Simulation summary

Formula & Symmetry & System & Theory & Remark & Work function φ [eV] & experiment \\
\hline
HfN & P63/mmc & (10-10) surface, 10.9 Å film & PW91 & - & 3.8 & HfN (Fm-3m): work function 3.7 eV \\
Co1 Fe1 Sc1 Ta1 & P4mm, no. 99 & (110)-oriented surface, slab thickness = 4.3 Å & r2SCAN & doubtful & 4.0 & - \\
ScNbSi2 & Pmn21 & (010) surface, 6.9 Å film & vdW-DF & doubtful & 1.8 & - \\
Pb1 Se3 Sn2 & P$\bar{3}$m1, no. 164 & (11$\bar{2}$0)-oriented surface, slab thickness = 6.4 Å & PBEsol & - & 4.1 & - \\
VN & P63/mmc & (10-10) surface, 9.5 Å film & r2SCAN & - & 4.2 & VN (Fm-3m): work function 2.75 eV (thermionic emission) \\
Al2 C1 S1 & R$\bar{3}$m, no. 166 & (11$\bar{2}$0)-oriented surface, slab thickness = 4.8 Å & rev-vdW-DF2 & - & 4.1 & - \\
InBi & - & (100) film, about 10 Å thick, with Sb for the outermost Bi & RPBE & - & 3.9 & - \\
ThCr2Si2-type LaNi$_2$As$_2$ & - & (101)-oriented surface, slab thickness = 3.8 Å & PBEsol & - & 4.5 & - \\
4H-copper & - & (0001)-oriented surface, slab thickness = 6.2 Å & PBEsol+D3(BJ) & doubtful: the k-mesh, or the interpolation on it, may be too coarse & 4.9 & Cu (Fm-3m): work function 4.7 eV (photoelectric) \\
HfSn2 & - & (0001) film, about 13 Å thick, with Si for the outermost Sn & PBE & - & 3.8 & - \\
Al5 Cu3 Ir1 & Imm2, no. 44 & (010)-oriented surface, slab thickness = 19.5 Å & PBEsol & - & 4.6 & - \\
Ni1 Pt1 Si2 & Pmn2$_1$, no. 31 & (100)-oriented surface, slab thickness = 5.3 Å & PBE & - & 4.7 & - \\
CSi4 & C2/m & (010) surface, 3.5 Å film & r2SCAN & - & 4.7 & - \\
As2 Lu1 Ni4 & P4$_2$/mnm, no. 136 & (001)-oriented surface, slab thickness = 5.6 Å & PBEsol & - & 4.4 & - \\
B20 MnSi & P213 & (001) surface, 4.5 Å film & LDA & - & 4.4 & - \\
Cu1 Mg1 O2 & I4$_1$/amd, no. 141 & (001)-oriented surface, slab thickness = 6.8 Å & PW91 & - & 4.4 & - \\
Bi1 F2 N2 V1 & Cmmm, no. 65 & (010)-oriented surface, slab thickness = 7.5 Å & LDA & - & 5.8 & - \\
Co1 Mo1 & - & (101)-oriented film, thickness ≈ 8 Å, indexed as {111} in the underlying cubic cell & r2SCAN+SOC & - & 5.0 & - \\
Ge1 Si1 Zr2 & P2$_1$/m, no. 11 & (010)-oriented surface, slab thickness = 3.9 Å & PBE & - & 3.9 & - \\
Si4 Ti1 V1 & Amm2, no. 38 & (010)-oriented surface, slab thickness = 6.9 Å & PBE & - & 4.6 & - \\
Ga1 Ge1 Sb1 Te4 & - & indium atom occupying a germanium lattice site in a sheet, on 1 of 4 sublattice sites & PBEsol & doubtful & 4.9 & - \\
P4 Ta1 & P4/mmm, no. 123 & (101)-oriented surface, slab thickness = 8.1 Å & r2SCAN & - & 4.7 & - \\
Ge2 Nb1 Si2 Ti1 & C2, no. 5 & (100)-oriented surface, slab thickness = 6.4 Å & PBEsol & - & 4.3 & - \\
Fe1 Ni1 & P$\bar{6}$m2, no. 187 & (11$\bar{2}$0)-oriented surface, slab thickness = 7.4 Å & optB88-vdW & - & 4.0 & - \\